LAK with a full core hole on r²SCAN geometries gives an O atom (neighbours Ga at 1.82 Å (which has 4 O), Zn at 1.88 Å (3 O), In at 2.54 Å (4 O); 3.37 Å from the defect) at an O vacancy (charge 0; the missing O was bonded to 2 In and 1 Ga; nearest metals In at 1.5 Å, Ga at 1.9 Å, Zn at 3.0 Å, In at 3.1 Å and Ga at 3.4 Å) in a-InGaZnO4 (low density, 4.75 g/cc) (remark: such values missed their lab check; a learned potential made the glass; includes a lasting rearrangement of the glass) a defect-induced shift of the same atom's O K-edge onset of -0.69 eV and an O K-edge XAS centroid shift vs. the same atom in the defect-free structure of 0.03 eV. r²SCAN with half a core hole gives an O atom (neighbours Ga at 1.83 Å (which has 4 O), Ga at 1.89 Å (4 O), Ga at 2.14 Å (5 O); 1.45 Å from the defect) at an O vacancy (charge +2; the missing O was bonded to 1 In and 2 Ga; nearest metals Ga at 1.7 Å, Ga at 2.3 Å, In at 2.5 Å, Ga at 3.0 Å and Ga at 3.2 Å) in amorphous InGaO_x (In/Ga = 1/5) (remark: such values missed their lab check; a learned potential made the glass) a defect-induced shift of the same atom's O K-edge onset of -0.40 eV and an O K-edge XAS centroid shift vs. the same atom in the defect-free structure of -0.49 eV.